Computed values

We ran PET-OMat-S (machine-learned potential) on tetragonal ZrPd5As (P4/mmm) and found that its ΔH_f is -0.65 eV/atom.

When SnSi4GeC4 (Cm) is calculated with PET-OMat-S (machine-learned potential), the ΔH_f is 0.19 eV/atom.

When tetragonal Zn2PBr (P-4m2) is calculated with PET-OMAD-S (machine-learned potential), the ΔH_f is -0.46 eV/atom.

We ran r2SCAN+rVV10 on BaPbWO6 (P312) and found that its ΔH_f is -2.15 eV/atom.

When tetragonal Mn2Fe4Al3In3 (I4/mmm) is calculated with mBEEF (remark: doubtful: it includes the strain energy of another functional's geometry), the ΔH_f is -0.01 eV/atom.

We ran DFT (LDA) on cubic Cs2NaScH6 (Fm-3m) and found that its ΔH_f is -0.40 eV/atom.

We ran DFT-PBEsol on trigonal In4Sb3As (P3m1) and found that its ΔH_f is -0.08 eV/atom.

When tetragonal Cu2TlAlS4 (I-42m) is calculated with DFT-PBEsol, the ΔH_f is -0.54 eV/atom.

We ran DFT-PBEsol on hexagonal ScHf2B6 (P6/mmm) and found that its ΔH_f is -1.04 eV/atom.

We ran DFT (LDA) on trigonal SrLaAg2P2 (P-3m1) and found that its ΔH_f is -0.86 eV/atom.

We ran rev-vdW-DF2 on trigonal rubidium silicide (P3m1) and found that its ΔH_f is 0.07 eV/atom.

When orthorhombic Pb4GeSn3 (Amm2) is calculated with DFT-HSE06, the ΔH_f is 0.18 eV/atom.

We ran revTPSS on Y2RuAl (P4/mmm) and found that its ΔH_f is -0.38 eV/atom.

We ran DFT (LDA) on Ca2AlSn3Ge4 (Cm) (remark: doubtful: it includes the strain energy of another functional's geometry) and found that its ΔH_f is -0.28 eV/atom.

When Hf2TiTaN (P4/mmm) is calculated with DFT-r2SCAN, the ΔH_f is -0.77 eV/atom.

When monoclinic AgAuNi10 (C2/m) is calculated with DFT (LDA) (remark: doubtful: it includes the strain energy of another functional's geometry), the ΔH_f is 0.14 eV/atom.

When cubic cadmium oxide (F-43m) is calculated with DFT-r2SCAN, the ΔH_f is -1.17 eV/atom. Experimentally, CdO (monteponite, Fm-3m) has a formation enthalpy of -61.7 kcal/mol (298 K).

When ZrTi2CuIn2 (I4/mmm) is calculated with PET-OMat-S (machine-learned potential), the ΔH_f is -0.16 eV/atom.

When orthorhombic Zr2HfN3 (Immm) is calculated with DFT-r2SCAN, the ΔH_f is -1.93 eV/atom.

We ran MACE-MPA-0 (machine-learned potential) on monoclinic Cu3Y2AlO6 (C2/m) and found that its ΔH_f is -2.33 eV/atom.

When tetragonal BaMn2NAs (I4mm) is calculated with DFT-HSE06 (remark: doubtful: it relaxed to a cell whose proportions differ from the given one's by over 8%), the ΔH_f is -0.49 eV/atom.

When tetragonal Cs2NbOCl5 (I4mm) is calculated with r2SCAN+D3(BJ), the ΔH_f is -2.19 eV/atom.

When RbLi2As (R-3m) is calculated with vdW-DF2, the ΔH_f is -0.69 eV/atom.

We ran DFT-r2SCAN on Rb2ThPbS4 (P2/m) and found that its ΔH_f is -1.66 eV/atom.